Simulation summary

VMnB8 (P21212) was studied in DFT (PBE), where its shear modulus equals 245.9 GPa and its Young's modulus (Y) equals 560 GPa.
Within r2SCAN meta-GGA, AuNi3Si6 (R-3m, #166) is found to have a shear modulus of 64.9 GPa and a Young's modulus (Y) of 172 GPa.
Within r2SCAN meta-GGA, In2PtCa (Cmcm, #63) is found to have a shear modulus of 33 GPa and a Young's modulus (Y) of 87 GPa.
Within r2SCAN meta-GGA, UTl2O4 (Pbam, #55) is found to have a shear modulus of 18 GPa and a Young's modulus (Y) of 46 GPa.
Within r2SCAN meta-GGA, NiGeTeO6 (R3, #146) is found to have a shear modulus of 108 GPa and a Young's modulus (Y) of 265 GPa.
PaCl4 (I4_1/amd, #141) was studied in r2SCAN meta-GGA, where its shear modulus equals 19.5 GPa and its Young's modulus (Y) equals 50 GPa.
Within r2SCAN+rVV10, cervantite (SbO2) is found to have a shear modulus of 75.3 GPa and a Young's modulus (Y) of 184 GPa.
CsCl-type AlPd (non-spin-polarized) was studied in DFT (PBE), where its shear modulus equals 52 GPa and its Young's modulus (Y) equals 139 GPa.
Within DFT (PBE), LiBC (P6_3/mmc, #194) is found to have a shear modulus of 130 GPa and a Young's modulus (Y) of 304 GPa.
Within r2SCAN+rVV10, Lu2CdTe4 (Fd-3m) is found to have a shear modulus of 16 GPa and a Young's modulus (Y) of 43 GPa.
Within DFT (PBE), Mo4TaHf (F-43m, #216) is found to have a shear modulus of 67 GPa and a Young's modulus (Y) of 182 GPa.
GaCo3Ce2 (R-3m, #166) was studied in DFT (PBE), where its shear modulus equals 25.4 GPa and its Young's modulus (Y) equals 71 GPa.
Within DFT (PBE), ZrPt4 (I4/m) is found to have a shear modulus of 68 GPa and a Young's modulus (Y) of 185 GPa.
Within r2SCAN meta-GGA, Be2Li3B (R-3m, #166) (non-spin-polarized) is found to have a shear modulus of 22 GPa and a Young's modulus (Y) of 54 GPa.
C14 Os2Y (P6_3/mmc, #194) was studied in DFT (PBE), where its shear modulus equals 50.5 GPa and its Young's modulus (Y) equals 140 GPa.
Ti3BC (R-3m) was studied in r2SCAN meta-GGA, where its shear modulus equals 82 GPa and its Young's modulus (Y) equals 210 GPa.
TlGd2 (P6_3/mmc, #194) was studied in r2SCAN meta-GGA, where its shear modulus equals 27 GPa and its Young's modulus (Y) equals 68 GPa.
Within DFT (PBE), L10 ZnNi (P4/mmm, #123) is found to have a shear modulus of 63 GPa and a Young's modulus (Y) of 166 GPa.
Within DFT (PBE), ZrSc2O4S (P6_3/mmc, #194) is found to have a shear modulus of 75 GPa and a Young's modulus (Y) of 194 GPa.
GdB4 (P4/mbm) was studied in r2SCAN meta-GGA, where its shear modulus equals 155.1 GPa and its Young's modulus (Y) equals 362 GPa. Experiment gives GdB4 (P4/mbm) a Young's modulus of 380 GPa.
Within r2SCAN+rVV10, BaAg4Te3 (Cmcm) is found to have a shear modulus of 10.8 GPa and a Young's modulus (Y) of 29.9 GPa.
Within r2SCAN+U, MgNiTi2O6 (R3) is found to have a shear modulus of 94 GPa and a Young's modulus (Y) of 242 GPa.
Within r2SCAN+rVV10, Na2CaCdSb2 (Pmc21) is found to have a shear modulus of 19 GPa and a Young's modulus (Y) of 47 GPa.
Within r2SCAN meta-GGA, Zn4Cu3Ru2Sc (P4/mmm, #123) is found to have a shear modulus of 49 GPa and a Young's modulus (Y) of 131 GPa.
Within DFT (PBE), Li2N3Cl (P4_2/mmc, #131) is found to have a shear modulus of 6.7 GPa and a Young's modulus (Y) of 19 GPa.
NiScGe (Pnma, #62) was studied in DFT (PBE), where its shear modulus equals 62 GPa and its Young's modulus (Y) equals 158 GPa.
Within r2SCAN meta-GGA, TlAuCl2 (Pa-3) is found to have a shear modulus of 3 GPa and a Young's modulus (Y) of 7 GPa.
Within DFT (PBE), Ti3Ta2Al15 (Fmmm) is found to have a shear modulus of 95 GPa and a Young's modulus (Y) of 225 GPa.
CsCdP (P213) was studied in r2SCAN+rVV10, where its shear modulus equals 14 GPa and its Young's modulus (Y) equals 36 GPa.
Sc2IrGe2 (C2/m) was studied in r2SCAN meta-GGA, where its shear modulus equals 56 GPa and its Young's modulus (Y) equals 146 GPa.
ThOs2 (Fd-3m) was studied in r2SCAN meta-GGA, where its shear modulus equals 26.9 GPa and its Young's modulus (Y) equals 77.5 GPa.
Within r2SCAN+rVV10, Ag2O3 (Fdd2, #43) is found to have a shear modulus of 40 GPa and a Young's modulus (Y) of 106 GPa.